Computed values

At the MACE-MPA-0 (machine-learned potential) level, MnVP2 (space group P-3m1) shows a K0 of 155 GPa.
At the MACE-MPA-0 (machine-learned potential) level, NaLiSbNbS6 (space group R3) shows a K0 of 26 GPa.
According to PET-OMAD-S (machine-learned potential), Al4HfZrC5 (space group R3m) has a K0 of 186 GPa.
At the MACE-MPA-0 (machine-learned potential) level, YLuTa2O8 (space group C2) shows a K0 of 158 GPa.